Calculated properties

Crystal  Space group  Case  Functional  Remark  Energy of substitution [eV]
LaCuO₃  No. 40  substitutional Hf impurity at the La site, 1 of 6 replaced  GGA-PBEsol  doubtful  -0.54
Pd₂Ge  No. 157  substitutional Bi impurity at the Pd site (11-fold site), 1 of 18 replaced  r²SCAN  -  2.17
L21 TiCu₂Al  -  substitutional Pt impurity at the Cu site, 1 of 16 replaced  r2SCAN-L  doubtful: it includes the strain energy of another functional's geometry  -1.53
AuCuIn₂Te₄  No. 121  substitutional Pb impurity at the Au site, 1 of 5 replaced  WC  doubtful: it includes the strain energy of another functional's geometry  0.54